crystal  space group  case  method  result
Cd2Hg4S3Se3  Cm, #8  -  N12  mean atomic volume 27.3 Å³ per atom
Ti3Nb3Ge2Si  P-62m, #189  -  DFT-r2SCAN  mean atomic volume 16.2 Å³ per atom
CuAu-ordered CuInS2  -  (001) biaxial strain, ε = +0.8%  rMS-RPBEl  energy relative to the unstrained structure 0.376 meV per atom; half-trace of the in-plane stress tensor (compression negative) 0.578 GPa
MgPbP2  I-42d, #122  -  r2SCANh  calculated smallest direct gap 1.229 eV; median energy of optical transitions 3.851 eV